Simulation summary

compound & case & theory & remark & G$_{rel}$ of the 4th TS (H transfer, 25 °C, zero at separated reactants) [kJ/mol] \\
\hline
aqueous-phase attack of the HF$_2$⁻ ion that cleaves the Si–N bond of Si(NH$_2$)$_2$F-NHSiH$_3$ (a cluster representing silicon nitride) & 2 further explicit waters, etchant at 1 mol/L, associative path & LC-ωPBE-D3(BJ)/SMD//B3LYP-D4 & this method missed its lab check; in ωB97M-V/SMD it lies below a neighboring minimum, so is no barrier from that side & 12.9 \\